DFT results

## the gas-phase dissociative electron attachment e⁻ + MoOCl2 → MoCl2⁻ + O
ωB97M-V//ωB97X-D3(BJ) results
remark: not checked against measurements
thermochemical threshold E_th(0 K): 4.17 eV

## dissociative (e,2e) ionization of gas-phase Fe(C2H4)(CO)3 to C2H4⁺ and neutral Fe(CO)3
B2GP-PLYP-D3(BJ)//ωB97X-D3(BJ) results
remark: not checked against measurements; a ground state's spin is unsure; spin-contaminated
thermochemical threshold E_th(0 K): 11.12 eV

## ionizing electron–MoCl2(CO)3 collision in the gas phase that yields the MoCl2(CO)2 cation, a neutral CO fragment and 2 free electrons
ωB97M-V//ωB97X-D3(BJ) results
remark: not checked against measurements; far from the other functionals; a ground state's spin is unsure
thermochemical threshold E_th(0 K): 9.06 eV

## gas-phase dissociative electron attachment e⁻ + Si(CH2SiMe3)Cl3 → Si(CH2SiMe3)Cl2⁻ + Cl
ωB97M-V//ωB97X-D3(BJ) results
remark: not checked against measurements
thermochemical threshold E_th(0 K): 2.54 eV